Crystal  Symmetry  System  Functional  Cl adsorption energy (RPA) [eV]
ZnAl (0001) surface  R-3m, no. 166  sites: 1  RPA, on RPBE's structures  -0.75
CuAl  P2/m  (001) surface, sites: 1  RPA, on RPBE's structures  -0.85